1. SiH2F2 adsorbed on Ni/Si-terminated NiSi(111): rev-vdW-DF2 ΔZPE_ads 0.01 eV, net Bader charge of the adsorbate -0.05 e, adsorption-induced work function change at a coverage of one adsorbate per 1.16 nm² 0.16 eV, highest harmonic vibrational frequency of the adsorbate 2223 cm⁻¹
2. Al(Me-amd)(CH3)2 adsorbed on Ni(111), Me-amd: N,N'-dimethylacetamidinate: rev-vdW-DF2 ΔZPE_ads 0.04 eV, net Bader charge of the adsorbate 0.17 e, adsorption-induced work function change at a coverage of one adsorbate per 0.85 nm² -1.35 eV, highest harmonic vibrational frequency of the adsorbate 3082 cm⁻¹
3. cyclo[CH₂CH₂CH₂CH₂CH₂CH₂] adsorbed on WSi₂(112), tetragonal polymorph, Si-terminated: rev-vdW-DF2 ΔZPE_ads 0 eV, net Bader charge of the adsorbate -0.06 e, adsorption-induced work function change at a coverage of one adsorbate per 1.24 nm² -0.10 eV, highest harmonic vibrational frequency of the adsorbate 2957 cm⁻¹
4. Ru(chd)(CO)3 adsorbed on Ru/Si-terminated CsCl-type RuSi(110), chd: 1,3-cyclohexadiene: rev-vdW-DF2 ΔZPE_ads -0.05 eV, net Bader charge of the adsorbate 0.02 e, adsorption-induced work function change at a coverage of one adsorbate per 1.7 nm² 0.07 eV, highest harmonic vibrational frequency of the adsorbate 3090 cm⁻¹
5. chd adsorbed on Si/Ti-terminated C54-TiSi2(131) (axes a < b < c), chd: 1,3-cyclohexadiene: rev-vdW-DF2 ΔZPE_ads 0 eV, net Bader charge of the adsorbate -1.08 e, adsorption-induced work function change at a coverage of one adsorbate per 1.11 nm² -0.36 eV, highest harmonic vibrational frequency of the adsorbate 3075 cm⁻¹
6. Si-terminated TiSi(210) slab with CH₃CH₂CH₂CH₃ adsorbed (bulk axes b < c < a): rev-vdW-DF2 ΔZPE_ads 0.01 eV, net Bader charge of the adsorbate -0.07 e, adsorption-induced work function change at a coverage of one adsorbate per 0.97 nm² -0.45 eV, highest harmonic vibrational frequency of the adsorbate 3012 cm⁻¹
7. CH₄ adsorbed on the Al-terminated Al₃Ta(110) surface: rev-vdW-DF2 ΔZPE_ads 0.02 eV, net Bader charge of the adsorbate -0.04 e, adsorption-induced work function change at a coverage of one adsorbate per 1.4 nm² -0.02 eV, highest harmonic vibrational frequency of the adsorbate 3053 cm⁻¹
8. SiHCl₃ on the Mo/Si-terminated (110) surface of tetragonal MoSi₂: rev-vdW-DF2 ΔZPE_ads -0.04 eV, net Bader charge of the adsorbate -0.69 e, adsorption-induced work function change at a coverage of one adsorbate per 1.25 nm² 0.58 eV, highest harmonic vibrational frequency of the adsorbate 1634 cm⁻¹
9. SiH₄(ads) on Mo(110): rev-vdW-DF2 (remark: some starts fell apart, so it may be short-lived) ΔZPE_ads -0.03 eV, net Bader charge of the adsorbate -0.67 e, adsorption-induced work function change at a coverage of one adsorbate per 1.12 nm² -0.12 eV, highest harmonic vibrational frequency of the adsorbate 2156 cm⁻¹
10. CH₃NCH₂(ads) on W(110): rev-vdW-DF2 ΔZPE_ads 0 eV, net Bader charge of the adsorbate -0.91 e, adsorption-induced work function change at a coverage of one adsorbate per 1.14 nm² -0.60 eV, highest harmonic vibrational frequency of the adsorbate 3007 cm⁻¹
11. CH₃CH₂CHCH₂(ads) on Ru(0001): rev-vdW-DF2 ΔZPE_ads -0.07 eV, net Bader charge of the adsorbate -0.29 e, adsorption-induced work function change at a coverage of one adsorbate per 1.02 nm² -0.84 eV, highest harmonic vibrational frequency of the adsorbate 3018 cm⁻¹
12. Al(C2H5)2(hfac) adsorbed on Al-terminated θ-CuAl2(001), hfac: hexafluoroacetylacetonate: rev-vdW-DF2 ΔZPE_ads -0.04 eV, net Bader charge of the adsorbate -1.88 e, adsorption-induced work function change at a coverage of one adsorbate per 1.83 nm² 0.30 eV, highest harmonic vibrational frequency of the adsorbate 3087 cm⁻¹
13. cyclo-CH₂CH₂CH₂CH₂CH₂CH₂ adsorption structure on Cu(111): rev-vdW-DF2 ΔZPE_ads -0.04 eV, net Bader charge of the adsorbate -0.02 e, adsorption-induced work function change at a coverage of one adsorbate per 0.9 nm² -0.56 eV, highest harmonic vibrational frequency of the adsorbate 2958 cm⁻¹
14. MoOCl₃(ads) on β-Mo₂N(001) (Mo/N-term.): rev-vdW-DF2 ΔZPE_ads 0.04 eV, net Bader charge of the adsorbate -1.36 e, adsorption-induced work function change at a coverage of one adsorbate per 1.08 nm² 0.37 eV, highest harmonic vibrational frequency of the adsorbate 693 cm⁻¹
15. SiBr₃CH₃ adsorbed on the Si-terminated TaSi₂(101̄2) surface: rev-vdW-DF2 ΔZPE_ads 0.02 eV, net Bader charge of the adsorbate -0.02 e, adsorption-induced work function change at a coverage of one adsorbate per 1.53 nm² -0.55 eV, highest harmonic vibrational frequency of the adsorbate 3042 cm⁻¹
16. BHCl₂(ads) on Rh(211): rev-vdW-DF2 (remark: some starts fell apart, so it may be short-lived) ΔZPE_ads -0.02 eV, net Bader charge of the adsorbate -0.23 e, adsorption-induced work function change at a coverage of one adsorbate per 1.07 nm² -0.02 eV, highest harmonic vibrational frequency of the adsorbate 1692 cm⁻¹